First-principles data

At the WC level, the Cs$_2$CdGeTe$_4$ (100) surface [I$\bar{4}$2m, No. 121] (18.0 Å thick film) shows an electron affinity (EA) of 4.09 eV.

At the BEEF-vdW level, a sheet of PbMn2Br6 shows an electron affinity (EA) of 4.57 eV.

According to HSEsol, the BeTlCl$_3$ (001) surface [C2/m, No. 12] (10.5 Å thick film) has an electron affinity (EA) of 2.53 eV.

According to rVV10, a sheet of Ge2SnF8 [C2/m] (2 layers) has an electron affinity (EA) of 4.19 eV.

According to hybrid DFT (HSE06), the KBiSeTe (11$\bar{2}$0) surface [R3m, No. 160] (10.9 Å thick film) has an electron affinity (EA) of 3.06 eV.

According to r2SCAN+rVV10, the CsCrSe$_2$ (11$\bar{2}$0) surface [R$\bar{3}$m, No. 166] (9.6 Å thick film) has an electron affinity (EA) of 2.83 eV.

At the WC level, the CsCuS (100) surface [Cmcm, No. 63] (10.5 Å thick film) shows an electron affinity (EA) of 1.14 eV.

At the hybrid DFT (HSE06) level, the La$_2$NiTiO$_6$ (010) surface [P2$_1$/c, No. 14] (11.1 Å thick film) shows an electron affinity (EA) of 2.40 eV.

According to hybrid DFT (HSE06), the CaNb$_2$O$_6$ (010) surface [C2/m, No. 12] (3.8 Å thick film) has an electron affinity (EA) of 3.26 eV.

According to r2SCAN+D3(BJ)-ATM, the In$_4$N$_3$As (11$\bar{2}$0) surface [P3m1, No. 156] (7.3 Å thick film) has an electron affinity (EA) of 4.63 eV.

At the hybrid DFT (HSE06) level, the Pb$_5$Se$_4$Te (110) surface [I4/mmm, No. 139] (12.4 Å thick film) shows an electron affinity (EA) of 3.33 eV.

According to TM, the (010) surface of TeO2 [Fdd2] (10.6 Å film) (remark: doubtful: the result may have an error that comes from the set-up or the analysis) has an electron affinity (EA) of 3.12 eV.

According to hybrid DFT (HSE06), the KCaAs (100) surface [P4/nmm, No. 129] (12.7 Å thick film) has an electron affinity (EA) of 2.30 eV.

At the r2SCAN+D3(BJ) level, the (100) surface of Cd3SnSe4 [I-42m] (6.2 Å film) shows an electron affinity (EA) of 4.82 eV.

According to DFT (PBEsol), the Li$_2$ZnGeO$_4$ (110) surface [Pmn2$_1$, No. 31] (8.2 Å thick film) has an electron affinity (EA) of 2.99 eV.

According to DFT-LDA, the (100) surface of Hg2SeTe [P-4m2] (15.7 Å film) has an electron affinity (EA) of 5.02 eV.

At the DFT (PBEsol) level, the RbMnO$_4$ (001) surface [Pnma, No. 62] (3.8 Å thick film) shows an electron affinity (EA) of 5.14 eV.

At the DFT (r2SCAN) level, the (11-20) surface of Ba2Zn2SiSn [P-6m2] (9.0 Å film) shows an electron affinity (EA) of 2.91 eV.

According to vdW-DF-cx, a sheet of InGaSe2 [P3m1] (1 layer) (remark: doubtful) has an electron affinity (EA) of 4.28 eV.

According to WC, the CdZn$_4$S$_2$Te$_3$ (010) surface [Cm, No. 8] (4.2 Å thick film) has an electron affinity (EA) of 2.90 eV.

At the hybrid DFT (HSE06) level, a sheet of HfSHBr (remark: doubtful) shows an electron affinity (EA) of 3.93 eV.

According to DFT (r2SCAN), the (001) surface of NiTa2O6 [P42/mnm] (13.5 Å film) has an electron affinity (EA) of 5.22 eV.

At the mBEEF level, the BaPbF$_6$ (11$\bar{2}$0) surface [R$\bar{3}$, No. 148] (11.1 Å thick film) shows an electron affinity (EA) of 6.05 eV.

According to LAK, a S-on-Se substitution ($\mathrm{S_{Se}}$) (3-fold site) in a sheet of Bi$_2$Sb$_2$Se$_3$Te$_3$ (1 out of 6) (remark: doubtful) has an electron affinity (EA) of 4.71 eV.

At the DFT (r2SCAN) level, the (101) surface of Rb2PoCl6 [I4/m] (6.0 Å film) shows an electron affinity (EA) of 3.22 eV.

According to TASK, the (110) surface of AgBO2 [I-42d] (11.5 Å film) has an electron affinity (EA) of 3.07 eV.

According to DFT (r2SCAN), the (100) surface of BaSrSi [Pnma] (16.8 Å film) has an electron affinity (EA) of 1.46 eV.

According to DFT (r2SCAN), a (100) film of CdHgS$_2$ (approx. thickness: 10 Å, orientation: {110} (parent cubic basis)) has an electron affinity (EA) of 4.65 eV.

At the r2SCAN+SOC level, the BaAg$_2$SnS$_2$Se$_2$ (100) surface [C2, No. 5] (8.2 Å thick film) shows an electron affinity (EA) of 3.82 eV.

At the DFT (PBEsol) level, the RbMgSbBr$_6$ (11$\bar{2}$0) surface [P312, No. 149] (3.5 Å thick film) (remark: doubtful: the cell's symmetry or starting geometry may have kept it from a lower structure) shows an electron affinity (EA) of 4.21 eV.

According to DFT-LDA, a sheet of Ge$_6$SnTe$_8$ [R$\bar{3}$, No. 148] (number of layers: 2) has an electron affinity (EA) of 5.16 eV.

According to DFT (r2SCAN), the Ga$_4$AlSb$_5$ (100) surface [I$\bar{4}$m2, No. 119] (8.7 Å thick film) has an electron affinity (EA) of 4.01 eV.